Calculated properties

When BaFe2S3 [Pm] is calculated with r2SCAN and PBEsol+U, the elastic constant C11 is 52.9 GPa, the elastic constant C12 is 27.7 GPa, the elastic constant C13 is 26.2 GPa, the elastic constant C22 is 106 GPa, the elastic constant C23 is 30.1 GPa and the elastic constant C33 is 60.7 GPa.

When Ga2Te3 [I41md] is calculated with r2SCAN+rVV10 and r2SCAN, the elastic constant C11 is 56.1 GPa, the elastic constant C12 is 12.3 GPa, the elastic constant C13 is 7.9 GPa, the elastic constant C33 is 33.6 GPa, the elastic constant C44 is 16.0 GPa and the elastic constant C66 is 4.6 GPa.

When W6PCl17 [C2] is calculated with r2SCAN+U+rVV10 and PBEsol+U, the elastic constant C44 is 7.0 GPa, the elastic constant C55 is 11.8 GPa, the elastic constant C66 is 10.4 GPa, the elastic constant C15 is 3.2 GPa, the elastic constant C25 is -1.5 GPa and the elastic constant C35 is -4.3 GPa.

When Sr2LaTaN4 [Pmn21] is calculated with r2SCAN, the elastic constant C11 is 125 GPa, the elastic constant C12 is 88.0 GPa, the elastic constant C13 is 67.0 GPa, the elastic constant C22 is 139 GPa, the elastic constant C23 is 78.1 GPa and the elastic constant C33 is 84.7 GPa.

When SrCu4TiO(PO4)4 [P4212] is calculated with r2SCAN and HSE06, the elastic constant C11 is 181 GPa, the elastic constant C12 is 21.5 GPa, the elastic constant C13 is 54.3 GPa, the elastic constant C33 is 131 GPa, the elastic constant C44 is 24.3 GPa and the elastic constant C66 is 51.2 GPa.

We ran r2SCAN+rVV10 and r2SCAN on Ga5As3Se3 [Pmm2] and found that its elastic constant C11 is 121 GPa, its elastic constant C12 is 13.9 GPa, its elastic constant C13 is 35.5 GPa, its elastic constant C22 is 116 GPa, its elastic constant C23 is 35.5 GPa and its elastic constant C33 is 82.2 GPa.

When FeSb3(PO4)6 [R3] is calculated with r2SCAN+U and HSE06, the elastic constant C15 is 3.2 GPa.

We ran r2SCAN+rVV10 and r2SCAN on β-K2Hg3Ge2S8 and found that its elastic constant C44 is 12.5 GPa, its elastic constant C55 is 12.5 GPa, its elastic constant C66 is 13.1 GPa, its elastic constant C15 is 2.9 GPa, its elastic constant C25 is 2.1 GPa and its elastic constant C35 is 5.3 GPa.